Computed values

Crystal; System; Theory; Remark; Result
Ge dangling bond (backed by two O and one Ge) with P in place of the Ge near the interface of GeO2 on Ge(001) (model 2); 1.2 Å into the amorphous GeO2 from interface 1; HSE06; one site in one model; "net spin moment (charge state 0) 0.00 μB; length of the P atom's shortest bond, to O (charge state 0) 1.595 Å; intrinsic atomic orbital (IAO) charge of the P atom (charge state 0) 0.95 e"
ferroelectric Pca2_1 Hf0.5Zr0.5O2(001) film sandwiched between O-terminated RuO2(100) electrodes under short-circuit conditions; 8 cation planes thick, ordered alloy, rutile RuO2 strained to fit the film, abrupt single-domain model, polarization counted from cubic fluorite, with 1 O removed for each outermost cation at its top interface, polarized away from the top interface; PBEsol with a finer k-mesh on r²SCAN+rVV10 geometries; "not checked against measurements; an electrode reconstructed; an energy is sensitive to spin; the reference film became distorted at an interface; includes any change in the interface's reconstruction"; energy change from the stoichiometric interface (relative to O2 at 0 K, uncorrected) 2.72 eV per O removed
alpha-Al2O3; tantalum-for-aluminum substitution, charge -3, spin 1/2, about C1 symmetry, nucleus: Al with 6 O at 1.86 to 2.07 Å, 3.59 Å from the atom with the most spin; PBEsol on HSE06 geometries; this charge is never the stable one; "quadrupole coupling eQVzz/h of ²⁷Al 4.37 MHz; net spin on the atom (in its Voronoi cell) 0.003 electrons"
interstitial H in amorphous In-Mg oxide (In:Mg = 5:1); 145-atom sample no. 4; r²SCAN + transition-state theory; "a learned potential made the glass; the activation energy is too high, to judge by measurements on In-Ga-Zn oxides"; "activation energy of the defect's diffusivity (charge +1, 100 to 400 °C) 0.85 eV; log10 of the diffusivity's Arrhenius prefactor in cm²/s (charge +1, 100 to 400 °C) -2.0"
B diffusion along the Σ11 (113)[1-10] symmetric tilt grain boundary in fcc Ir; -; r2SCAN; this method missed its lab check; "activation energy including any defect formation (along [1-10]) 2.16 eV; activation energy including any defect formation (along [33-2]) 2.63 eV; activation energy in the easiest direction minus the bulk's -0.24 eV; activation energy in the easiest direction minus the bulk's, plus the segregation energy -1.36 eV"
aqueous oxidation of the Ge-H bond of Ge(SiH3)3-H (a SiGe cluster model) by H2O2 with HF; 3 further explicit waters, etchant at 1 mol/L, its parts already together, one-step oxidation; B3LYP-D4/C-PCM; "this method missed its lab check; B3LYP-D4 and ωB97M-V disagree, so the saddle may be misplaced; ωB97M-V's barriers for Ge and SiGe are far above those from measured etch rates"; Gibbs energy rise at 25 °C (between the two points that set ωB97M-V's barrier) 105.8 kJ/mol
bare Pd(111); ordered monolayer of the phosphonic acid C10H6F17O3P (R-PO(OH)2 → RPO3H* + ½ H2, R = 1H,1H,2H,2H-perfluorodecyl), 3.81 molecules per nm², 1 per cell; optB88-vdW on rev-vdW-DF2 geometries; "this kind of calculation missed its lab check; r2SCAN+rVV10's magnetism here may be an artefact; such changes were mostly too negative; noisy by about 0.05 eV"; change in work function on coating 0.77 eV
β-ZrF4(100) decorated with a single ZrF4 unit; reaction Zr* + 4 F* + 4 CH3OH(g) → Zr(OCH3)4(g) + 4 HF(g) at the added Zr atom (originally bonded to 6 F), 1.54 nm² cell; RPBE//r²SCAN+rVV10; r2SCAN+rVV10 missed its lab check on which materials etch; overall reaction energy per atom removed 1.92 eV